First-principles data

Calculations on an O vacancy with 2 N in place of 2 O beside it near the interface of Al2O3 on GaN(0001) (0.8 Å into amorphous Al2O3 from interface 1 (Ga face, (0001), of GaN)) with DFT-HSE06 (remark: one site in one model; a metastable level; its depth differs with its charge; this method missed its lab check) yield a defect transition level (-1/-2) above EV of GaN of 2.54 eV.